Formula	Symmetry	Functional	Volume [Å³/atom]
La4PdPt3Si4	C2	r2SCAN	22.3
MgInVCl6	P312	PET-OMat-S (machine-learned potential)	27.8
MnAu2Sn6	Immm	PBEsol	23.5
CsRbCuAuCl6	I-4m2	MACE-MPA-0 (machine-learned potential)	29.6